At the r2SCAN+rVV10 level, Hf3ZrC4 (Pm-3m) shows a theoretical Eg of 0.0 eV.
At the HSE06@PBE level, the (11-20) surface of CaCd2As2 (P-3m1) (8.9 Å film) shows a theoretical Eg of 0.9 eV.